Calculated properties

PBEsol gives Ni2Cd3 (P-3m1) (remark: without LO-TO splitting) a highest-frequency Γ mode without LO–TO splitting of 217 cm-1.